Computed values

VMoO5(OH) (P-1, No. 2) by r2SCAN+D4 -> shear modulus 32 GPa, Young's modulus 76 GPa
calcite-type ZnCO3 by r2SCAN+rVV10 -> net magnetic moment 0.0 μB per atom